First-principles data

* InGaZnO4 (amorphous, quench rate = 270 K/ps), O atom (bonded to 1 In and 2 Zn; 3.69 Å from the defect) at an O vacancy holding two H (charge +2; as one H on metal and a hydroxyl; the missing O was bonded to 3 Zn; nearest metals Zn at 1.8 Å, Zn at 2.2 Å, Zn at 2.5 Å, Zn at 3.2 Å and In at 3.7 Å): r²SCAN (remark: not checked against measurements; a learned potential made the glass; without the cell's charged background, about 0.2 eV higher per unit of positive charge; with the core hole its sign may differ) O 1s binding energy shift without final-state effects, relative to the O average in the defect-free film 0.01 eV, O 1s binding energy shift in the initial-state approximation, relative to the same atom without the defect 0.22 eV